bare W(110) vs. a-SiO2 (4.1 OH/nm²), initial uptake of (tert-butylimido)tris(dimethylamido)tantalum after the inhibitor aniline (100 Pa; a layer with a one-molecule gap in each cell wherever it stays), partial pressure of the precursor: 10 Pa / transition-state theory on r²SCAN+rVV10 (no better than guessing on published processes) (remark: this method missed its lab check on sticking probabilities; first steps on ideal surfaces, not a film's selectivity; one patch of a glass that a learned potential made; the slab has a lower form; this approach missed its lab check on selectivity; uptake on W(110) may be too high) / log10 of the uptake rate on W(110) over that on SiO2 (150 °C) 0.0 / log10 of the uptake rate on W(110) over that on SiO2 (250 °C) 0.0